GaH3Rb [Imm2] was studied in r²SCAN, where its atomic volume equals 19.8 A^3/atom.
Ge4InLa2Pt3 [P-4m2] was studied in r²SCAN, where its atomic volume equals 20.3 A^3/atom.
Within r²SCAN+U+rVV10, Cl8Cs3Cu2Mn [P2_1/m] is found to have an atomic volume of 28.9 A^3/atom.
NRuV2 [P6_3/mmc] was studied in r²SCAN, where its atomic volume equals 11.1 A^3/atom.